1. K2GeI4 (I4/mmm): PET-OMAD-S (machine-learned potential) ΔEf -1.08 eV atom⁻¹